Calculated properties

HSE gives the H–S complex (H_{i}–S_{O}) in baddeleyite-type HfO2 (charge 0, spin 1/2, on the O site with 3 Hf at a mean 2.08 Å, about C1 symmetry, nucleus: Hf with 6 O at 2.05 to 2.26 Å, 1 H at 2.36 Å and 1 S at 2.57 Å, 2.36 Å from the atom with the most spin) (remark: this charge is never the stable one) a net spin within the atom's Voronoi cell of 0.000 electrons.
PBEsol on HSE06 geometries gives the Ti–Si complex (Ti_{Si}–Si_{C}) in 4H-SiC (4H polytype, charge -1, spin 1/2, on the quasi-cubic site of C and the quasi-cubic site of Si, about Cs symmetry, nucleus: Si with 4 C at 1.84 to 1.89 Å, 3.16 Å from the atom with the most spin, mean of 2 alike) a net spin within the atom's Voronoi cell of 0.007 electrons.